HSE06 predicts that substitutional F at the O site in low-density amorphous InGaZnO₄ (ρ = 5.53 g/cm³) (at an O position whose bonds to In were 2.13, 2.16, 2.22 and 2.34 Å long before the defect was created) (remark: a learned potential made the glass; not checked against measurements; one site in one model) has a Fermi level, counted upwards from the conduction band minimum, at which the ion takes two electrons and parts into a neutral O vacancy and a distant ion (charge +1) of 0.20 eV.

HSE06 (relaxed in HSE06) predicts that F on O's site in amorphous In-Ga-Zn oxide (In:Ga:Zn = 1:3:2) (at an O site originally bonded to Ga at 1.79 Å, Zn at 1.94 Å, Zn at 2.10 Å, In at 2.41 Å) (remark: a learned potential made the glass; not checked against measurements; one site in one model) has a Fermi level, counted upwards from the conduction band minimum, at which the ion takes two electrons and parts into a neutral O vacancy and a distant ion (charge +1) of -0.06 eV.